Simulation summary

Q: What does HSE give for Be₂ZnCdTe₄ (space group Pc)?
A: The mean bond length between the Te site and its 4 nearest neighbours is 2.598 Å.

Task: estimate the GGA-PBEsol result for Mg₂CdHgZnTe₅ (space group Cm).
Answer: mean bond length between the Te site and its 4 nearest neighbours 2.767 Å